Calculated properties

monoclinic Sr2AlGeRu2O10 in P2/c, monoclinic was studied in r2SCAN, where its crystallographic density Dx equals 5.20 g cm⁻³, its decomposition energy ΔEd (compound minus competing phases) equals 33 meV/atom and its cohesive energy (E_coh) equals 5.44 eV/atom.
WSb2F in P1 was studied in r2SCAN+rVV10, where its crystallographic density Dx equals 8.22 g cm⁻³, its decomposition energy ΔEd (compound minus competing phases) equals 61 meV/atom, its cohesive energy (E_coh) equals 4.51 eV/atom and its density of states at the Fermi energy equals 0.28 per eV per atom.
Within r2SCAN+rVV10, Rh2Al2Bi in I4/mmm is found to have a crystallographic density Dx of 9.24 g cm⁻³, a decomposition energy ΔEd (compound minus competing phases) of 53 meV/atom, a cohesive energy (E_coh) of 5.21 eV/atom and a density of states at the Fermi energy of 0.25 per eV per atom.
trigonal Ca9Sn3O2 (calcium tin oxide) in P-3m1, trigonal was studied in r2SCAN, where its crystallographic density Dx equals 3.56 g cm⁻³, its decomposition energy ΔEd (compound minus competing phases) equals 20 meV/atom and its cohesive energy (E_coh) equals 3.88 eV/atom.
Within r2SCAN, AlTa3N6 in Cmcm is found to have a crystallographic density Dx of 8.95 g cm⁻³, a decomposition energy ΔEd (compound minus competing phases) of 116 meV/atom and a cohesive energy (E_coh) of 6.85 eV/atom.
Co2MnO4 in P4122 was studied in r2SCAN+U, where its crystallographic density Dx equals 5.44 g cm⁻³ and its decomposition energy ΔEd (compound minus competing phases) equals -11 meV/atom.
Within r2SCAN+U, Ni2Al2O5 in P-1 is found to have a crystallographic density Dx of 4.93 g cm⁻³.
monoclinic Ni3CuGe4 (nickel copper germanide) in Pm, monoclinic was studied in r2SCAN+rVV10, where its crystallographic density Dx equals 8.07 g cm⁻³, its decomposition energy ΔEd (compound minus competing phases) equals 48 meV/atom, its cohesive energy (E_coh) equals 4.55 eV/atom and its density of states at the Fermi energy equals 0.36 per eV per atom.
monoclinic CaMgGe2 (calcium magnesium germanide) in P21/c, monoclinic was studied in r2SCAN, where its crystallographic density Dx equals 3.92 g cm⁻³, its decomposition energy ΔEd (compound minus competing phases) equals 143 meV/atom, its cohesive energy (E_coh) equals 3.28 eV/atom and its density of states at the Fermi energy equals 0.03 per eV per atom.
Within r2SCAN, monoclinic Cu3SiO5 in P21/m, monoclinic is found to have a crystallographic density Dx of 4.97 g cm⁻³, a decomposition energy ΔEd (compound minus competing phases) of 110 meV/atom and a cohesive energy (E_coh) of 4.81 eV/atom.
monoclinic FeTe4 (iron telluride) in P21/c, monoclinic (spin polarisation off) was studied in r2SCAN+rVV10, where its crystallographic density Dx equals 7.29 g cm⁻³, its cohesive energy (E_coh) equals 2.95 eV/atom and its density of states at the Fermi energy equals 0.61 per eV per atom.
Mg4Fe4Co2AlGe6 in Cmm2 was studied in r2SCAN, where its crystallographic density Dx equals 5.47 g cm⁻³, its decomposition energy ΔEd (compound minus competing phases) equals 160 meV/atom, its cohesive energy (E_coh) equals 3.71 eV/atom and its density of states at the Fermi energy equals 0.40 per eV per atom.
V4MnNiIrSn in P1 was studied in r2SCAN, where its crystallographic density Dx equals 9.10 g cm⁻³, its decomposition energy ΔEd (compound minus competing phases) equals 74 meV/atom, its cohesive energy (E_coh) equals 4.94 eV/atom and its density of states at the Fermi energy equals 0.53 per eV per atom.
Within r2SCAN, trigonal Cr2CoGa intermetallic in P3m1, trigonal is found to have a crystallographic density Dx of 7.65 g cm⁻³, a cohesive energy (E_coh) of 3.69 eV/atom and a density of states at the Fermi energy of 0.422 per eV per atom.
Within r2SCAN, cubic V6NiGe (vanadium nickel germanide) in Pm-3, cubic is found to have a crystallographic density Dx of 7.03 g cm⁻³, a decomposition energy ΔEd (compound minus competing phases) of 32 meV/atom, a cohesive energy (E_coh) of 4.82 eV/atom and a density of states at the Fermi energy of 1.00 per eV per atom.
Within r2SCAN+U, LuNiO2 in I41/amd is found to have a crystallographic density Dx of 8.90 g cm⁻³ and a decomposition energy ΔEd (compound minus competing phases) of 328 meV/atom.
Within r2SCAN+U, tetragonal LiFeO4 in P42/n, tetragonal is found to have a crystallographic density Dx of 2.60 g cm⁻³ and a decomposition energy ΔEd (compound minus competing phases) of 427 meV/atom.
Within r2SCAN, hexagonal YHf3N5 (yttrium hafnium nitride) in P63/mmc, hexagonal is found to have a crystallographic density Dx of 9.66 g cm⁻³, a decomposition energy ΔEd (compound minus competing phases) of 115 meV/atom and a cohesive energy (E_coh) of 7.04 eV/atom.
Within r2SCAN, triclinic BaMgMoO5 (barium magnesium molybdenum oxide) in P-1, triclinic is found to have a crystallographic density Dx of 4.51 g cm⁻³, a decomposition energy ΔEd (compound minus competing phases) of 62 meV/atom and a cohesive energy (E_coh) of 5.70 eV/atom.
Within r2SCAN+U, cubic Cu6SnO8 (copper tin oxide) in Fm-3m, cubic is found to have a crystallographic density Dx of 5.41 g cm⁻³ and a decomposition energy ΔEd (compound minus competing phases) of 57 meV/atom.
Within r2SCAN, trigonal Rh5AuC4 (rhodium gold carbide) in P3, trigonal is found to have a crystallographic density Dx of 9.93 g cm⁻³, a decomposition energy ΔEd (compound minus competing phases) of 79 meV/atom and a density of states at the Fermi energy of 0.75 per eV per atom.
Within r2SCAN+U+rVV10, NiW2O7 in P-1 is found to have a crystallographic density Dx of 7.96 g cm⁻³ and a decomposition energy ΔEd (compound minus competing phases) of 27 meV/atom.
Within r2SCAN+rVV10, monoclinic Al2WTe4 (aluminum tungsten telluride) in P21/m, monoclinic (spin polarisation off) is found to have a crystallographic density Dx of 5.39 g cm⁻³, a cohesive energy (E_coh) of 4.04 eV/atom and a density of states at the Fermi energy of 0.223 per eV per atom.
Within r2SCAN, triclinic Cu2HfO3 (copper hafnium oxide) in P-1, triclinic is found to have a crystallographic density Dx of 8.13 g cm⁻³ and a decomposition energy ΔEd (compound minus competing phases) of 105 meV/atom.